DFT results

Ta_6/ML-WSe₂ (ML = monolayer), unreacted adsorbed state by HSE06+D3(BJ)//r2SCAN+rVV10 (remark: the same calculation in r2SCAN+rVV10 missed its lab check) → energy of the heaped or upright form less the flat-lying form -3.82 eV
single Pb atom on suspended graphene with one C vacancy and N substituted at all 3 rim sites by r2SCAN+rVV10 (remark: this method missed its lab check) → binding energy (at its deepest site, against the free atom, positive if bound) 3.84 eV, energy relative to the free atom (at the transition state for passing through) 2.26 eV, energy relative to bulk Pb (at its deepest site) -0.74 eV, energy relative to bulk Pb (at the transition state for passing through) 5.36 eV, energy relative to an adatom on the pristine sheet (at its deepest site) -3.37 eV, energy relative to an adatom on the pristine sheet (at the transition state for passing through) 2.73 eV
amorphous In-Ga-Zn oxide (In:Ga:Zn = 1:2:1), O atom (bonded to 1 In, 1 Ga and 1 Zn; to 1 In, 1 Ga and 2 Zn without the defect; 3.92 Å from the defect) at an O vacancy holding two H (charge 0; as two H on metals; the missing O was bonded to 1 In, 2 Ga and 1 Zn; nearest metals Ga at 1.8 Å, Ga at 2.1 Å, In at 2.1 Å, Zn at 2.6 Å and Zn at 3.6 Å) by HSE06 on r2SCAN geometries (remark: such values missed their lab check; a learned potential made the glass) → quadrupole coupling C_Q of ¹⁷O -4.75 MHz
amorphous InGaZnO4 of low density (4.75 g/cm³), In atom (neighbours O at 1.99, 2.06, 2.14, 2.14 and 2.51 Å; nearest metal In at 3.13 Å; 2.62 Å from the defect) at interstitial H (charge 0; as H on metal; nearest metals Zn at 1.7 Å, In at 2.6 Å, In at 2.8 Å, In at 3.0 Å and Ga at 3.2 Å) by r2SCAN meta-GGA (remark: a learned potential made the glass; the structure isn't a minimum in HSE06; this form is never the stable one in HSE06) → net s spin on the atom (in its PAW sphere) -0.004 electrons, net p spin on the atom (in its PAW sphere) -0.003 electrons, net d spin on the atom (in its PAW sphere) 0.002 electrons
acetone adsorbed on amorphous SiO2 with 4.1 Si-CH3 per nm², coverage 0.69 per nm², reacted: C4H9O (with CH3 from the surface, on Si) by RPBE-D3//r2SCAN+rVV10 (remark: not checked against measurements; one small patch, and a learned potential made the glass; other products may be lower) → reactive adsorption energy from the gas (negative if exothermic) -1.27 eV
amorphous multicomponent oxide with In, Ga and Zn cations in a mole ratio of 1:1:2, O atom (bonded to 1 Ga and 2 Zn; 3.45 Å from the defect) at an O vacancy holding one H (charge +1; as H on metal; the missing O was bonded to 1 In, 1 Ga and 2 Zn; nearest metals Zn at 2.0 Å, Zn at 2.0 Å, In at 2.2 Å, Ga at 2.5 Å and Zn at 3.4 Å) by r2SCAN meta-GGA (remark: such values missed their lab check; a learned potential made the glass) → quadrupole coupling C_Q of ¹⁷O 4.44 MHz, field-gradient asymmetry η 0.38
gas-phase dissociation AlMe(OSiMe3)⁺ (rearranged) → Al(OSiMe3) + CH3⁺ by ωB97M-V//ωB97X-D3(BJ) (remark: not checked against measurements) → dissociation energy at 0 K 4.95 eV
two-atom system of uncharged Ar and Rb in free space, minimum-energy electronic state among those found by scalar-relativistic r2SCAN → highest occupied orbital energy (0.5 Å apart) -4.43 eV, highest occupied orbital energy (0.6 Å apart) -4.47 eV, highest occupied orbital energy (0.7 Å apart) -4.59 eV, highest occupied orbital energy (0.8 Å apart) -3.08 eV, highest occupied orbital energy (0.9 Å apart) -2.03 eV, highest occupied orbital energy (1 Å apart) -3.05 eV
H-passivated Si(111) surface with one H per top-layer Si, ordered monolayer of the alkyne C6H10 (Si-H* + R-C≡CH → Si-CH=CHR*, R = butyl), 2-molecule cell, 3.13 molecules/nm² by optB88-vdW on rev-vdW-DF2 geometries (remark: this kind of calculation missed its lab check; such changes were mostly too negative) → change in work function on coating (the step in the vacuum level, with no band bending) -0.82 eV
bare W(110) surface, reaction [C4H3N]H* + Hf(NMe2)4 → [C4H3N]Hf(NMe2)3* + HNMe2 (Hf(NMe2)4 = tetrakis(dimethylamido)hafnium) at a full inhibitor layer of pyrrole (bound by pyrrole → C4H4N* + ½ H2; 4.7 per nm²), 1.48 nm² supercell, gas pressure 10 Pa by transition-state theory on optB88-vdW//r2SCAN+rVV10 (remark: not checked against measurements; an unconfirmed saddle; with estimated vibrations) → log10 of the net rate per site in s⁻¹, ignoring competing reactions (150 °C) -9.1, log10 of the net rate per site in s⁻¹, ignoring competing reactions (250 °C) -8.6, log10 of the net rate per site in s⁻¹, ignoring competing reactions (350 °C) -8.3
amorphous In-Zn oxide (In:Zn = 1:3), In atom (bonded to 5 O; 3.92 Å from the defect) at interstitial H (charge -1; as H on metal; nearest metals Zn at 1.6 Å, Zn at 1.7 Å, In at 2.7 Å, Zn at 2.7 Å and In at 2.8 Å) by LAK on r2SCAN geometries (remark: such values missed their lab check, which had only other elements; a learned potential made the glass; usually not the lowest form at this charge) → quadrupole coupling C_Q of ¹¹⁵In 258 MHz
MoP [P6̄m2, no. 187], freestanding [101̄0]-oriented nanowire, 0.92 nm in diameter,, 26 atoms per unit cell, composition Mo₁₃P₁₃ by PBEsol on rescaled r2SCAN geometries (remark: functionals differ widely on its moments) → density of states at the Fermi level 0.670 states/(eV atom)